LAK gives W4VB6 (space group Cmmm, no. 65) (remark: doubtful: it includes the strain energy of another functional's geometry) a formation energy of -0.41 eV/atom.

r²SCAN predicts that Co2LiSi (space group Fm-3m, no. 225) has a theoretical E_g of 0.00 eV.

SevenNet-l3i5 (machine-learned potential) predicts that Mo2AlCo5 (space group Amm2, no. 38) has a shear modulus (VRH average) of 45.73 GPa, an isotropic Young's modulus in the Voigt–Reuss–Hill (VRH) scheme of 128.2 GPa, an isotropic Poisson ratio (VRH) of 0.402, a polycrystalline longitudinal sound velocity of 5.628 km s⁻¹, a polycrystalline transverse sound velocity of 2.277 km s⁻¹ and a Debye temperature from elastic constants of 334.5 K.

GGA-PBEsol predicts that ordered Ba0.5Sr0.5In2O4 (space group P-31m, no. 162) has a volume of 17.5 Å³ per atom.

rSCAN predicts that Ca2Ir3Si (space group R-3m) has a theoretical E_g of 0.00 eV.

PET-OMat-S (machine-learned potential) predicts that Ti2MnRh2CoAl2 (space group P-4m2, no. 115) has a minimum optical phonon frequency ω_min at the Γ point (imaginary modes negative) of 152.8 cm⁻¹.

GGA-PBEsol predicts that CuGaSTe (space group Cc, no. 9) has an electron effective mass of 0.08 mₑ.

vdW-DF-C09 gives Bi2CN2O2 (space group P-3m1, no. 164) a formation energy of -0.60 eV/atom.